IrH(PF3)4 adsorbed on Si-terminated IrSi(011) (axes b < a < c) was studied in rev-vdW-DF2, where its minimum adsorbate–surface Ir–Si distance equals 2.55 Å, its minimum adsorbate–surface P–Si distance equals 2.30 Å, its longest intra-adsorbate Ir-P bond length equals 2.44 Å, its longest intra-adsorbate F-P bond length equals 1.75 Å and its d_Ir–H of the adsorbed species equals 1.63 Å.